Calculated properties

* SrPtGaAl₂ (#107): r²SCAN ΔHf -0.81 eV/atom
* Ni₃Au₄ (#139): r²SCAN ΔHf 0.09 eV/atom
* Na₃FeSn₃S₈ (#166): r²SCAN ΔHf -0.78 eV/atom
* CaAuBi2 (P4/nmm): r²SCAN+rVV10 ΔHf -0.50 eV/atom
* Rb₂CdSnCl₆ (#148): r²SCAN+rVV10 ΔHf -1.73 eV/atom
* Ni5B16 (Pmma): r²SCAN ΔHf -0.04 eV/atom
* CsGd(SO4)2 (R32): r²SCAN ΔHf -2.22 eV/atom
* Ca₂AuAl₇ (#115): r²SCAN ΔHf -0.34 eV/atom
* K₃Ag₂PdCl₉ (#164): r²SCAN+rVV10 ΔHf -1.36 eV/atom
* SrIn2N2 (P63/mmc): r²SCAN ΔHf -0.46 eV/atom
* Ba₃Au₂Sn₇ (#65): r²SCAN ΔHf -0.55 eV/atom
* CsTl₂SbO₄ (#31): r²SCAN+rVV10 ΔHf -1.27 eV/atom
* K2Zn3AlF12 (R-3m): r²SCAN ΔHf -2.86 eV/atom
* C8F8 (I41/a): r²SCAN+rVV10 ΔHf -0.94 eV/atom
* Ac₄O₂S₃F₂ (#164): r²SCAN ΔHf -3.46 eV/atom
* CaPd₁₀P₃ (#225): r²SCAN ΔHf -0.62 eV/atom
* Y₃Mg₇ (#12): r²SCAN ΔHf -0.07 eV/atom
* Rh(NH₃)₃Cl₃ (#11): r²SCAN+rVV10 ΔHf -0.67 eV/atom
* TiRuAs (#62): r²SCAN ΔHf -0.77 eV/atom
* Mg₂MnPuO₆ (#146): r²SCAN+U ΔHf -2.76 eV/atom
* Na5Tm4Si4O16F (I-4): r²SCAN ΔHf -3.23 eV/atom
* CsRbGa2H8 (R-3m): r²SCAN ΔHf -0.26 eV/atom
* Sr₂PdAs₃ (#69): r²SCAN+rVV10 ΔHf -0.96 eV/atom
* Na₂MnNpSe₄ (#10): r²SCAN ΔHf -1.41 eV/atom
* Sc6Pt5Zn (Immm): r²SCAN ΔHf -1.18 eV/atom
* Ag₂Pb₅Cl₁₂ (#12): r²SCAN+rVV10 ΔHf -1.24 eV/atom
* umbite (K₂ZrSi₃O₉·H₂O): r²SCAN ΔHf -2.73 eV/atom
* CsCoAmS₃ (#63): r²SCAN+rVV10 ΔHf -1.44 eV/atom
* KZnPuCl₆ (#163): r²SCAN+rVV10 ΔHf -2.06 eV/atom
* half-Heusler TbPdBi: r²SCAN+rVV10 ΔHf -1.08 eV/atom
* La₂Pt₂Zn₁₅ (#166): r²SCAN ΔHf -0.41 eV/atom
* Rb₂KUS₄ (#10): r²SCAN+rVV10 ΔHf -1.59 eV/atom